[r2SCAN meta-GGA] (100) Ti2Ni-type Mg2Pd surface: surface energy = 1.14 J/m2
[vdW-DF3-opt2] Bi2SnSe4 [R-3m]: mass density = 7.14 g/cm³, decomposition energy (negative if stable) = -1 meV/atom
[r2SCAN meta-GGA] MnGa7(BF4)8 [P1]: mass density = 2.96 g/cm³, decomposition energy (negative if stable) = 61 meV/atom, atomisation energy per atom = 4.72 eV per atom
[r2SCAN+D4] (0001) Sb4Te3 surface [R-3m]: surface energy = 0.14 J/m2
[r2SCAN+rVV10] ReAlGe [I4mm]: total magnetic moment per atom = 0.00 μB per atom
[RPBE] (100) Cu2MnTe2 surface [P2/c]: DFT (RPBE) adsorption energy for C* = 3.87 eV
[RPBE] Fe5Zn4 [I4/mmm], (301) surface, slab: large: DFT (RPBE) adsorption energy for H* = -0.81 eV, DFT (RPBE) adsorption energy for S* = -1.91 eV, difference in energy of adsorption (H minus S) at the GGA-RPBE level = 1.10 eV
[r2SCAN+rVV10] Hg5Ga2Se8 [I-4m2]: E_form of the lowest-energy stoichiometric antisite pair = 0.02 eV
[r2SCANh] Mg3Hg12RuS16 [I-43m]: volume = 24.9 Å³/atom
[r2SCAN meta-GGA] V2ReOs [Fm-3m], (111) surface: surface energy = 3.46 J/m2
[r2SCAN meta-GGA] NdGa3 [P63/mmc], (10-11) surface: surface energy = 1.11 J/m2
[r2SCAN+rVV10] BaGdAgTe3 [Cmcm]: elongation of the crystal's equilibrium form = 1.06, equilibrium crystal shape (ECS) flatness = 1.1, fractional area of the dominant set of symmetry-equivalent faces on the Wulff polyhedron = 38 %, area-averaged γ of the equilibrium crystal shape (ECS) = 0.54 J/m2, formation energy of a 5 nm nanoparticle = -1.339 eV per atom, sphericity of the equilibrium crystal shape = 0.907
[r2SCAN meta-GGA] Zr2Co2In [P4/mbm]: mass density = 7.92 g/cm³, DOS at the Fermi level = 0.73 per eV per atom
[r2SCAN meta-GGA] BaMg8Zn4 [I4/mmm]: shear modulus μ = 29 GPa, modulus of elasticity = 72 GPa
[r2SCAN+rVV10] (10-1) Pb7ZrSn8Te16 surface [C2/m]: surface energy = 0.39 J/m2
[r2SCAN meta-GGA] CsCo3O6 [C2/m]: maximum local magnetic moment = 0.89 μ_B, volume magnetization μ_0M = 0.00 T, E(lowest non-FM order) − E(FM) = -30 meV per magnetic atom
[r2SCAN meta-GGA] ZrNbAl6 [P4/mmm], nitrogen at an interstitial site (N_i): single-atom nitrogen binding energy in the host = 0.11 eV, relaxation volume Ω_rel of an interstitial nitrogen atom = 5.0 Å³, net spin moment change of the simulation cell after inserting one nitrogen atom = 0.00 μ_B
[r2SCAN+rVV10] Be4Te3Se [I-42m]: volume = 21.0 Å³/atom
[r2SCAN meta-GGA] Zr4Ga3Ge [Pmma]: mass density = 7.03 g/cm³, decomposition energy (negative if stable) = 23 meV/atom, atomisation energy per atom = 5.16 eV per atom, DOS at the Fermi level = 0.53 per eV per atom
[r2SCAN meta-GGA] Co7Ni3 [Amm2], copper at an interstitial site (Cu_i) (remark: with one Co atom pushed out of its site): relaxation volume Ω_rel of an interstitial copper atom = 18.6 Å³
[r2SCAN+D4] TeSe2 [R-3m]: mass density = 5.59 g/cm³, decomposition energy (negative if stable) = 24 meV/atom
[r2SCAN+rVV10] BaPbO3 [Pnma]: calculated band gap E_g = 1.75 eV
[PBEsol+U+V] Cu2NiSiO5 [C2/m], element: Cu: mean U_LR = 9.19 eV, linear-response inter-site V averaged over the ligands = 0.99 eV, d-state share of the valence band edge calculated with PBEsol+U+V = 15 %
[r2SCAN+U] CrW7(P2O7)8 [P-1]: volume = 13.0 Å³/atom
[an estimate of the branch point (r2SCAN)] Zn3TeS2 [Cc]: charge neutrality level (CNL) measured from the top of the valence band = 1.06 eV
[r2SCAN meta-GGA] (211) CsCl-type IrGa surface [Pm-3m]: workfunction = 4.89 eV
[vdW-DF3-opt2] AgBiO2 [P2_1/m]: formation enthalpy = -0.89 eV per atom
[r2SCAN meta-GGA] CdGaON [Pca21]: K_0 = 149 GPa
[r2SCAN+U] Ca16Cr15NbO48 [P-1]: volume = 10.6 Å³/atom
[GGA-PBEsol] TiGa2 [I4_1/amd]: total magnetic moment per atom = 0.00 μB per atom
[r2SCAN meta-GGA] Pd13B2 [P-1], carbon at an interstitial site (C_i): net spin moment change of the simulation cell after inserting one carbon atom = 0.00 μ_B
[r2SCAN+rVV10] CsAsTe2 [P2_1/c]: volume = 38.4 Å³/atom